{"compound": "amorphous Si3N4 (NH2: 4.3 nm⁻², NH: 4.3 nm⁻²)", "system": "surface N atom (bonded to H and Si, and to Ta of the adsorbate; 1.1 Å below the adsorbate-free surface's top heavy atom) beside intact adsorbed TaCl5, adsorbate coverage of 0.86 per nm²", "method": "HSE06 ΔSCF on r2SCAN+rVV10 geometries", "remark": "its lab check passed, but had no case like this; one small patch, and a learned potential made the glass; the surface is metastable, as it has a lower form; a bond of the surface opens", "N 1s binding energy (referenced to the vacuum level of the adsorbate-free surface, calibrated to one measured line) [eV]": 401.24, "N 1s core-level shift with respect to the substrate line [eV]": 0.17}
{"compound": "amorphous SiO2 with 4.1 OH groups/nm²", "system": "N atom (bonded to 2 C and Zr, and to Si of the surface) of intact adsorbed Zr(NMe2)4, adsorbate coverage of 0.69 per nm²", "method": "PBEsol ΔSCF on r2SCAN+rVV10 geometries", "remark": "its lab check passed, but had no case like this; one small patch, and a learned potential made the glass; the surface is metastable, as it has a lower form; at best metastable, as a reacted form is lower", "N 1s binding energy (referenced to the vacuum level of the adsorbate-free surface, calibrated to one measured line) [eV]": 403.86}